{"compound": "gaseous AlMeEt", "system": "name: ethyl(methyl)aluminium", "method": "G0W0@ωB97X-D3(BJ)//ωB97X-D3(BJ)", "remark": "not checked against measurements", "ionization energy of occupied level 1, counted from the highest, degenerate levels grouped [eV]": 7.2, "ionization energy of occupied level 2, counted from the highest, degenerate levels grouped [eV]": 9.5, "ionization energy of occupied level 3, counted from the highest, degenerate levels grouped [eV]": 10.0, "ionization energy of occupied level 4, counted from the highest, degenerate levels grouped [eV]": 11.9, "ionization energy of occupied level 5, counted from the highest, degenerate levels grouped [eV]": 12.4, "ionization energy of occupied level 6, counted from the highest, degenerate levels grouped [eV]": 12.5}
{"compound": "gaseous InMe2Ph", "system": "name: dimethyl(phenyl)indium", "method": "G0W0@ωB97X-D3(BJ)//ωB97X-D3(BJ)", "ionization energy of occupied level 1, counted from the highest, degenerate levels grouped [eV]": 9.0}
{"compound": "gaseous RhH(CO)4", "system": "name: tetracarbonylhydridorhodium", "method": "G0W0@ωB97X-D3(BJ)//ωB97X-D3(BJ)", "remark": "not checked against measurements", "ionization energy of occupied level 1, counted from the highest, degenerate levels grouped [eV]": 8.9, "ionization energy of occupied level 2, counted from the highest, degenerate levels grouped [eV]": 10.7, "ionization energy of occupied level 3, counted from the highest, degenerate levels grouped [eV]": 11.7, "ionization energy of occupied level 4, counted from the highest, degenerate levels grouped [eV]": 15.6, "ionization energy of occupied level 5, counted from the highest, degenerate levels grouped [eV]": 16.1, "ionization energy of occupied level 6, counted from the highest, degenerate levels grouped [eV]": 16.2}
{"compound": "gaseous FeCpH(CO)", "system": "name: carbonyl(cyclopentadienyl)hydridoiron", "method": "G0W0@ωB97X-D3(BJ)//ωB97X-D3(BJ)", "remark": "not checked against measurements", "ionization energy of occupied level 1, counted from the highest, degenerate levels grouped [eV]": 8.0, "ionization energy of occupied level 2, counted from the highest, degenerate levels grouped [eV]": 8.0, "ionization energy of occupied level 3, counted from the highest, degenerate levels grouped [eV]": 8.2, "ionization energy of occupied level 4, counted from the highest, degenerate levels grouped [eV]": 9.3, "ionization energy of occupied level 5, counted from the highest, degenerate levels grouped [eV]": 9.3, "ionization energy of occupied level 6, counted from the highest, degenerate levels grouped [eV]": 9.5}
{"compound": "gaseous TeI2", "system": "name: tellurium diiodide", "method": "G0W0@ωB97X-D3(BJ)//ωB97X-D3(BJ)", "ionization energy of occupied level 1, counted from the highest, degenerate levels grouped [eV]": 8.2}
{"compound": "gaseous FeI(CO)", "system": "name: carbonyliodoiron", "method": "G0W0@ωB97X-D3(BJ)//ωB97X-D3(BJ)", "remark": "not checked against measurements", "ionization energy of occupied level 1, counted from the highest, degenerate levels grouped [eV]": 8.4, "ionization energy of occupied level 2, counted from the highest, degenerate levels grouped [eV]": 9.0, "ionization energy of occupied level 3, counted from the highest, degenerate levels grouped [eV]": 9.5, "ionization energy of occupied level 4, counted from the highest, degenerate levels grouped [eV]": 10.1, "ionization energy of occupied level 5, counted from the highest, degenerate levels grouped [eV]": 10.3, "ionization energy of occupied level 6, counted from the highest, degenerate levels grouped [eV]": 11.0}
{"compound": "gaseous RuO3", "system": "name: ruthenium trioxide", "method": "G0W0@ωB97X-D3(BJ)//ωB97X-D3(BJ)", "remark": "not checked against measurements", "ionization energy of occupied level 1, counted from the highest, degenerate levels grouped [eV]": 10.7, "ionization energy of occupied level 2, counted from the highest, degenerate levels grouped [eV]": 12.9, "ionization energy of occupied level 3, counted from the highest, degenerate levels grouped [eV]": 13.1, "ionization energy of occupied level 4, counted from the highest, degenerate levels grouped [eV]": 13.2, "ionization energy of occupied level 5, counted from the highest, degenerate levels grouped [eV]": 15.8, "ionization energy of occupied level 6, counted from the highest, degenerate levels grouped [eV]": 15.8}
{"compound": "gaseous Mo(CO)(NO)", "system": "name: carbonyl(nitrosyl)molybdenum", "method": "G0W0@ωB97X-D3(BJ)//ωB97X-D3(BJ)", "remark": "not checked against measurements; a ground state's spin is unsure", "ionization energy of occupied level 1, counted from the highest, degenerate levels grouped [eV]": 7.2, "ionization energy of occupied level 2, counted from the highest, degenerate levels grouped [eV]": 7.3, "ionization energy of occupied level 3, counted from the highest, degenerate levels grouped [eV]": 7.6, "ionization energy of occupied level 4, counted from the highest, degenerate levels grouped [eV]": 8.4, "ionization energy of occupied level 5, counted from the highest, degenerate levels grouped [eV]": 8.4, "ionization energy of occupied level 6, counted from the highest, degenerate levels grouped [eV]": 8.7}
{"compound": "gaseous Hf(GeH3)(NMe2)3", "system": "name: tris(dimethylamido)(germyl)hafnium", "method": "G0W0@ωB97X-D3(BJ)//ωB97X-D3(BJ)", "remark": "not checked against measurements", "ionization energy of occupied level 1, counted from the highest, degenerate levels grouped [eV]": 8.3, "ionization energy of occupied level 2, counted from the highest, degenerate levels grouped [eV]": 8.6, "ionization energy of occupied level 3, counted from the highest, degenerate levels grouped [eV]": 8.7, "ionization energy of occupied level 4, counted from the highest, degenerate levels grouped [eV]": 10.9, "ionization energy of occupied level 5, counted from the highest, degenerate levels grouped [eV]": 11.4, "ionization energy of occupied level 6, counted from the highest, degenerate levels grouped [eV]": 13.2}
{"compound": "gaseous GaCl3(NH3)", "system": "name: amminetrichlorogallium", "method": "G0W0@ωB97X-D3(BJ)//ωB97X-D3(BJ)", "ionization energy of occupied level 1, counted from the highest, degenerate levels grouped [eV]": 11.3}
{"compound": "gaseous TiF4(PMe3)", "system": "name: tetrafluoro(trimethylphosphine)titanium", "method": "G0W0@ωB97X-D3(BJ)//ωB97X-D3(BJ)", "remark": "not checked against measurements", "ionization energy of occupied level 1, counted from the highest, degenerate levels grouped [eV]": 10.0, "ionization energy of occupied level 2, counted from the highest, degenerate levels grouped [eV]": 12.8, "ionization energy of occupied level 3, counted from the highest, degenerate levels grouped [eV]": 13.8, "ionization energy of occupied level 4, counted from the highest, degenerate levels grouped [eV]": 14.3, "ionization energy of occupied level 5, counted from the highest, degenerate levels grouped [eV]": 14.6, "ionization energy of occupied level 6, counted from the highest, degenerate levels grouped [eV]": 14.6}
{"compound": "gaseous Mn(SiH3)(CO)5", "system": "name: pentacarbonyl(silyl)manganese", "method": "G0W0@ωB97X-D3(BJ)//ωB97X-D3(BJ)", "remark": "not checked against measurements", "ionization energy of occupied level 1, counted from the highest, degenerate levels grouped [eV]": 9.0, "ionization energy of occupied level 2, counted from the highest, degenerate levels grouped [eV]": 9.3, "ionization energy of occupied level 3, counted from the highest, degenerate levels grouped [eV]": 9.4, "ionization energy of occupied level 4, counted from the highest, degenerate levels grouped [eV]": 12.1, "ionization energy of occupied level 5, counted from the highest, degenerate levels grouped [eV]": 14.7, "ionization energy of occupied level 6, counted from the highest, degenerate levels grouped [eV]": 15.0}
{"compound": "gaseous VHEt3", "system": "name: triethylhydridovanadium", "method": "G0W0@ωB97X-D3(BJ)//ωB97X-D3(BJ)", "remark": "not checked against measurements", "ionization energy of occupied level 1, counted from the highest, degenerate levels grouped [eV]": 7.8, "ionization energy of occupied level 2, counted from the highest, degenerate levels grouped [eV]": 9.1, "ionization energy of occupied level 3, counted from the highest, degenerate levels grouped [eV]": 9.2, "ionization energy of occupied level 4, counted from the highest, degenerate levels grouped [eV]": 9.4, "ionization energy of occupied level 5, counted from the highest, degenerate levels grouped [eV]": 9.4, "ionization energy of occupied level 6, counted from the highest, degenerate levels grouped [eV]": 9.5}
{"compound": "gaseous W(CO)4(NCMe)", "system": "name: (acetonitrile)tetracarbonyltungsten", "method": "G0W0@ωB97X-D3(BJ)//ωB97X-D3(BJ)", "remark": "not checked against measurements", "ionization energy of occupied level 1, counted from the highest, degenerate levels grouped [eV]": 7.7, "ionization energy of occupied level 2, counted from the highest, degenerate levels grouped [eV]": 8.2, "ionization energy of occupied level 3, counted from the highest, degenerate levels grouped [eV]": 8.7, "ionization energy of occupied level 4, counted from the highest, degenerate levels grouped [eV]": 12.5, "ionization energy of occupied level 5, counted from the highest, degenerate levels grouped [eV]": 12.7, "ionization energy of occupied level 6, counted from the highest, degenerate levels grouped [eV]": 13.8}
{"compound": "gaseous AlBr3", "system": "name: aluminium tribromide", "method": "G0W0@ωB97X-D3(BJ)//ωB97X-D3(BJ)", "ionization energy of occupied level 1, counted from the highest, degenerate levels grouped [eV]": 11.0}
{"compound": "gaseous NiCl2(NH3)", "system": "name: amminedichloronickel", "method": "G0W0@ωB97X-D3(BJ)//ωB97X-D3(BJ)", "remark": "not checked against measurements", "ionization energy of occupied level 1, counted from the highest, degenerate levels grouped [eV]": 10.4, "ionization energy of occupied level 2, counted from the highest, degenerate levels grouped [eV]": 10.7, "ionization energy of occupied level 3, counted from the highest, degenerate levels grouped [eV]": 10.8, "ionization energy of occupied level 4, counted from the highest, degenerate levels grouped [eV]": 11.0, "ionization energy of occupied level 5, counted from the highest, degenerate levels grouped [eV]": 11.2, "ionization energy of occupied level 6, counted from the highest, degenerate levels grouped [eV]": 11.2}
{"compound": "gaseous MgCl(OSiMe3)", "system": "name: chloro(trimethylsiloxo)magnesium", "method": "G0W0@ωB97X-D3(BJ)//ωB97X-D3(BJ)", "ionization energy of occupied level 1, counted from the highest, degenerate levels grouped [eV]": 10.2}
{"compound": "gaseous Ru(Me-amd)(CO)2", "system": "name: dicarbonyl(N,N'-dimethylacetamidinato)ruthenium", "method": "G0W0@ωB97X-D3(BJ)//ωB97X-D3(BJ)", "remark": "not checked against measurements", "ionization energy of occupied level 1, counted from the highest, degenerate levels grouped [eV]": 7.5, "ionization energy of occupied level 2, counted from the highest, degenerate levels grouped [eV]": 8.3, "ionization energy of occupied level 3, counted from the highest, degenerate levels grouped [eV]": 8.6, "ionization energy of occupied level 4, counted from the highest, degenerate levels grouped [eV]": 8.7, "ionization energy of occupied level 5, counted from the highest, degenerate levels grouped [eV]": 9.0, "ionization energy of occupied level 6, counted from the highest, degenerate levels grouped [eV]": 9.4}
{"compound": "gaseous AlH(iBu)", "system": "name: hydrido(isobutyl)aluminium", "method": "G0W0@ωB97X-D3(BJ)//ωB97X-D3(BJ)", "remark": "not checked against measurements", "ionization energy of occupied level 1, counted from the highest, degenerate levels grouped [eV]": 7.4, "ionization energy of occupied level 2, counted from the highest, degenerate levels grouped [eV]": 9.8, "ionization energy of occupied level 3, counted from the highest, degenerate levels grouped [eV]": 10.3, "ionization energy of occupied level 4, counted from the highest, degenerate levels grouped [eV]": 11.8, "ionization energy of occupied level 5, counted from the highest, degenerate levels grouped [eV]": 12.4, "ionization energy of occupied level 6, counted from the highest, degenerate levels grouped [eV]": 12.9}
{"compound": "gaseous Mo(EtCp)", "system": "name: (ethylcyclopentadienyl)molybdenum", "method": "G0W0@ωB97X-D3(BJ)//ωB97X-D3(BJ)", "remark": "not checked against measurements", "ionization energy of occupied level 1, counted from the highest, degenerate levels grouped [eV]": 6.0, "ionization energy of occupied level 2, counted from the highest, degenerate levels grouped [eV]": 6.1, "ionization energy of occupied level 3, counted from the highest, degenerate levels grouped [eV]": 7.7, "ionization energy of occupied level 4, counted from the highest, degenerate levels grouped [eV]": 7.9, "ionization energy of occupied level 5, counted from the highest, degenerate levels grouped [eV]": 8.4, "ionization energy of occupied level 6, counted from the highest, degenerate levels grouped [eV]": 8.6}
{"compound": "gaseous SeF4", "system": "name: selenium tetrafluoride", "method": "G0W0@ωB97X-D3(BJ)//ωB97X-D3(BJ)", "ionization energy of occupied level 1, counted from the highest, degenerate levels grouped [eV]": 13.2, "ionization energy of occupied level 2, counted from the highest, degenerate levels grouped [eV]": 15.0, "ionization energy of occupied level 3, counted from the highest, degenerate levels grouped [eV]": 15.4, "ionization energy of occupied level 4, counted from the highest, degenerate levels grouped [eV]": 16.8, "ionization energy of occupied level 5, counted from the highest, degenerate levels grouped [eV]": 17.6, "ionization energy of occupied level 6, counted from the highest, degenerate levels grouped [eV]": 19.0}
{"compound": "gaseous MoCl(PMe3)", "system": "name: chloro(trimethylphosphine)molybdenum", "method": "G0W0@ωB97X-D3(BJ)//ωB97X-D3(BJ)", "remark": "not checked against measurements", "ionization energy of occupied level 1, counted from the highest, degenerate levels grouped [eV]": 7.4, "ionization energy of occupied level 2, counted from the highest, degenerate levels grouped [eV]": 7.4, "ionization energy of occupied level 3, counted from the highest, degenerate levels grouped [eV]": 8.0, "ionization energy of occupied level 4, counted from the highest, degenerate levels grouped [eV]": 9.8, "ionization energy of occupied level 5, counted from the highest, degenerate levels grouped [eV]": 9.9, "ionization energy of occupied level 6, counted from the highest, degenerate levels grouped [eV]": 10.1}
{"compound": "gaseous IrCp(NMe3)", "system": "name: (cyclopentadienyl)(trimethylamine)iridium", "method": "G0W0@ωB97X-D3(BJ)//ωB97X-D3(BJ)", "remark": "not checked against measurements", "ionization energy of occupied level 1, counted from the highest, degenerate levels grouped [eV]": 5.5, "ionization energy of occupied level 2, counted from the highest, degenerate levels grouped [eV]": 5.7, "ionization energy of occupied level 3, counted from the highest, degenerate levels grouped [eV]": 6.4, "ionization energy of occupied level 4, counted from the highest, degenerate levels grouped [eV]": 6.8, "ionization energy of occupied level 5, counted from the highest, degenerate levels grouped [eV]": 7.2, "ionization energy of occupied level 6, counted from the highest, degenerate levels grouped [eV]": 7.4}
{"compound": "gaseous SiF2ClI", "system": "name: chlorodifluoroiodosilane", "method": "G0W0@ωB97X-D3(BJ)//ωB97X-D3(BJ)", "ionization energy of occupied level 1, counted from the highest, degenerate levels grouped [eV]": 10.8, "ionization energy of occupied level 2, counted from the highest, degenerate levels grouped [eV]": 12.7, "ionization energy of occupied level 3, counted from the highest, degenerate levels grouped [eV]": 13.1, "ionization energy of occupied level 4, counted from the highest, degenerate levels grouped [eV]": 13.5, "ionization energy of occupied level 5, counted from the highest, degenerate levels grouped [eV]": 15.5, "ionization energy of occupied level 6, counted from the highest, degenerate levels grouped [eV]": 16.1}
{"compound": "gaseous Zr(NEtMe)", "system": "name: (ethylmethylamido)zirconium", "method": "G0W0@ωB97X-D3(BJ)//ωB97X-D3(BJ)", "remark": "not checked against measurements; a ground state's spin is unsure", "ionization energy of occupied level 1, counted from the highest, degenerate levels grouped [eV]": 5.7, "ionization energy of occupied level 2, counted from the highest, degenerate levels grouped [eV]": 6.2, "ionization energy of occupied level 3, counted from the highest, degenerate levels grouped [eV]": 6.6, "ionization energy of occupied level 4, counted from the highest, degenerate levels grouped [eV]": 9.0, "ionization energy of occupied level 5, counted from the highest, degenerate levels grouped [eV]": 11.4, "ionization energy of occupied level 6, counted from the highest, degenerate levels grouped [eV]": 12.8}
{"compound": "gaseous Mo(O)Me", "system": "name: methyloxomolybdenum", "method": "G0W0@ωB97X-D3(BJ)//ωB97X-D3(BJ)", "remark": "not checked against measurements", "ionization energy of occupied level 1, counted from the highest, degenerate levels grouped [eV]": 7.8, "ionization energy of occupied level 2, counted from the highest, degenerate levels grouped [eV]": 9.0, "ionization energy of occupied level 3, counted from the highest, degenerate levels grouped [eV]": 9.4, "ionization energy of occupied level 4, counted from the highest, degenerate levels grouped [eV]": 10.2, "ionization energy of occupied level 5, counted from the highest, degenerate levels grouped [eV]": 10.7, "ionization energy of occupied level 6, counted from the highest, degenerate levels grouped [eV]": 12.7}
{"compound": "gaseous SeOF3", "system": "name: trifluorooxoselenium", "method": "G0W0@ωB97X-D3(BJ)//ωB97X-D3(BJ)", "remark": "not checked against measurements", "ionization energy of occupied level 1, counted from the highest, degenerate levels grouped [eV]": 12.3, "ionization energy of occupied level 2, counted from the highest, degenerate levels grouped [eV]": 13.5, "ionization energy of occupied level 3, counted from the highest, degenerate levels grouped [eV]": 14.2, "ionization energy of occupied level 4, counted from the highest, degenerate levels grouped [eV]": 15.6, "ionization energy of occupied level 5, counted from the highest, degenerate levels grouped [eV]": 15.8, "ionization energy of occupied level 6, counted from the highest, degenerate levels grouped [eV]": 16.0}
{"compound": "gaseous CuF(dmap)", "system": "name: (1-dimethylamino-2-propoxo)fluorocopper", "method": "G0W0@ωB97X-D3(BJ)//ωB97X-D3(BJ)", "remark": "not checked against measurements", "ionization energy of occupied level 1, counted from the highest, degenerate levels grouped [eV]": 9.2, "ionization energy of occupied level 2, counted from the highest, degenerate levels grouped [eV]": 9.4, "ionization energy of occupied level 3, counted from the highest, degenerate levels grouped [eV]": 10.0, "ionization energy of occupied level 4, counted from the highest, degenerate levels grouped [eV]": 10.6, "ionization energy of occupied level 5, counted from the highest, degenerate levels grouped [eV]": 10.9, "ionization energy of occupied level 6, counted from the highest, degenerate levels grouped [eV]": 11.5}
{"compound": "gaseous GeMe3", "system": "name: trimethylgermanium", "method": "G0W0@ωB97X-D3(BJ)//ωB97X-D3(BJ)", "remark": "not checked against measurements", "ionization energy of occupied level 1, counted from the highest, degenerate levels grouped [eV]": 7.5, "ionization energy of occupied level 2, counted from the highest, degenerate levels grouped [eV]": 10.5, "ionization energy of occupied level 3, counted from the highest, degenerate levels grouped [eV]": 10.7, "ionization energy of occupied level 4, counted from the highest, degenerate levels grouped [eV]": 13.8, "ionization energy of occupied level 5, counted from the highest, degenerate levels grouped [eV]": 14.3, "ionization energy of occupied level 6, counted from the highest, degenerate levels grouped [eV]": 15.4}
{"compound": "gaseous PO(OH)", "system": "name: hydroxooxophosphorus", "method": "G0W0@ωB97X-D3(BJ)//ωB97X-D3(BJ)", "ionization energy of occupied level 1, counted from the highest, degenerate levels grouped [eV]": 11.3, "ionization energy of occupied level 2, counted from the highest, degenerate levels grouped [eV]": 12.8, "ionization energy of occupied level 3, counted from the highest, degenerate levels grouped [eV]": 13.0, "ionization energy of occupied level 4, counted from the highest, degenerate levels grouped [eV]": 15.0, "ionization energy of occupied level 5, counted from the highest, degenerate levels grouped [eV]": 15.4, "ionization energy of occupied level 6, counted from the highest, degenerate levels grouped [eV]": 16.8}
{"compound": "gaseous Sn(hmds)", "system": "name: (bis(trimethylsilyl)amido)tin", "method": "G0W0@ωB97X-D3(BJ)//ωB97X-D3(BJ)", "remark": "not checked against measurements", "ionization energy of occupied level 1, counted from the highest, degenerate levels grouped [eV]": 6.2, "ionization energy of occupied level 2, counted from the highest, degenerate levels grouped [eV]": 9.1, "ionization energy of occupied level 3, counted from the highest, degenerate levels grouped [eV]": 9.4, "ionization energy of occupied level 4, counted from the highest, degenerate levels grouped [eV]": 9.7, "ionization energy of occupied level 5, counted from the highest, degenerate levels grouped [eV]": 10.7, "ionization energy of occupied level 6, counted from the highest, degenerate levels grouped [eV]": 11.1}